Simulation summary

formula, symmetry, case, theory, result
cubic Si3Sn5, "P-43m, cubic", with the lattice vectors of Sn5Ge3, PBEsol, bulk modulus 44 GPa
orthorhombic GaO8ScTa2, "Imm2, orthorhombic", -, PBE, longest distance from Ta to its first shell of neighbours 2.083 Å